LiPdAu2Sn4 (P6_3mc, no. 186) | r2SCAN | calculated density 9.27 g/cc | decomposition energy (negative if stable) -1 meV atom⁻¹ | cohesive energy per atom 3.53 eV atom⁻¹ | DOS at the Fermi level 0.302 per eV per atom
LuNi2Si (P63/mmc) | r2SCAN | calculated density 9.02 g/cc | decomposition energy (negative if stable) 21 meV atom⁻¹ | cohesive energy per atom 5.30 eV atom⁻¹ | DOS at the Fermi level 0.51 per eV per atom
CuCoTe4 (P2_1/c, no. 14) | r2SCAN+rVV10 | calculated density 7.88 g/cc | decomposition energy (negative if stable) 13 meV atom⁻¹ | cohesive energy per atom 3.27 eV atom⁻¹ | DOS at the Fermi level 0.25 per eV per atom
CsAuSb (C2/m) | r2SCAN | calculated density 6.91 g/cc | cohesive energy per atom 2.76 eV atom⁻¹
CdAl2S4 (cadmium thioaluminate) (P-42c, no. 112) | r2SCAN | calculated density 3.06 g/cc | cohesive energy per atom 4.00 eV atom⁻¹ [expt.: CdAl2S4 (thiogallate, I-4): density 3.06 g/cm³]
Ba7Hf2O11 (I4/mmm, no. 139) | r2SCAN | calculated density 6.76 g/cc | decomposition energy (negative if stable) 15 meV atom⁻¹ | cohesive energy per atom 6.12 eV atom⁻¹
TaIn8S (P-3m1) | r2SCAN+rVV10 | calculated density 7.76 g/cc | cohesive energy per atom 3.44 eV atom⁻¹ | DOS at the Fermi level 0.42 per eV per atom
CaYRh2 (P4/mmm, no. 123) | r2SCAN | calculated density 7.00 g/cc | decomposition energy (negative if stable) 18 meV atom⁻¹ | cohesive energy per atom 4.89 eV atom⁻¹ | DOS at the Fermi level 0.34 per eV per atom
NaBeP (P4/nmm, no. 129) | r2SCAN | calculated density 2.22 g/cc | decomposition energy (negative if stable) 25 meV atom⁻¹ | cohesive energy per atom 3.32 eV atom⁻¹
KMn4NCl6 (Pm, no. 6) | r2SCAN+U | calculated density 2.72 g/cc | decomposition energy (negative if stable) 32 meV atom⁻¹
U2Al3C4 (P6_3/mmc, no. 194) | r2SCAN | calculated density 8.43 g/cc | decomposition energy (negative if stable) 20 meV atom⁻¹ | cohesive energy per atom 6.10 eV atom⁻¹ | DOS at the Fermi level 0.74 per eV per atom
Pb2Fe3O6Cl (P-1) | r2SCAN+U | calculated density 5.92 g/cc
NaLi2N (P6_3/mmc, no. 194) | r2SCAN | calculated density 1.83 g/cc | decomposition energy (negative if stable) 233 meV atom⁻¹ | cohesive energy per atom 2.34 eV atom⁻¹
Ce4Ni15Al5 (Cmmm, no. 65) | r2SCAN | calculated density 7.65 g/cc | decomposition energy (negative if stable) 22 meV atom⁻¹ | cohesive energy per atom 4.79 eV atom⁻¹ | DOS at the Fermi level 1.05 per eV per atom
CsLi4CrTe4 (Imma, no. 74) | r2SCAN | calculated density 4.00 g/cc | decomposition energy (negative if stable) 87 meV atom⁻¹ | cohesive energy per atom 2.91 eV atom⁻¹
Cs3Au2F9 (C2/m) | r2SCAN | calculated density 5.59 g/cc | decomposition energy (negative if stable) 33 meV atom⁻¹ | cohesive energy per atom 3.26 eV atom⁻¹